Computed values

According to r2SCAN+rVV10, the reaction O-H* + MoCl5 → O-MoCl4* + HCl at a full inhibitor layer of bis(dimethylamino)dimethylsilane (bound by SiMe2(NMe2)2 + H* → SiC4H12N* + C2H7N; 1.8 per nm²) on amorphous Al2O3 with 7.2 OH per nm² (1.11 nm² cell) (remark: not checked against measurements; one patch of a glass that a learned potential made; the slab has a lower form; the top may be a constrained point on the way into the layer) has an ETS − E(separated reactants) of -0.47 eV and a shift of the transition-state energy by the inhibitor, inhibited less uninhibited surface, each at its best site of 0.85 eV.